Simulation summary

ordered Sn$_{0.5}$Ge$_{0.125}$Si$_{0.375}$ in P1, #1, neutral V$_{\mathrm{Sn}}$ defect (next to 2 Si and 2 Sn), calculated in a cell of 32 atoms by HSE06 → density of states within about 0.4 eV of the Fermi energy 0.141 states/eV per atom
MgCu2-type BaPt$_2$, Fe$_{\mathrm{Pt}}$ defect, 1-in-16 replacement by LDA → density of states within about 0.4 eV of the Fermi energy 0.570 states/eV per atom, spin polarization ratio near the Fermi energy -19.63 %, total spin moment per cell 2.652 μ_B, highest spin magnetic moment among all atomic sites 2.830 μ_B
Ag6Cu in I4/mmm by r2SCAN → density of states within about 0.4 eV of the Fermi energy 0.262 states/eV per atom
Ir$_3$Ni in Pmmm, #47, neutral Ni$_{\mathrm{Ir}}$ defect (next to 10 Ir and 2 Ni), calculated in a cell of 32 atoms by TM → density of states within about 0.4 eV of the Fermi energy 1.224 states/eV per atom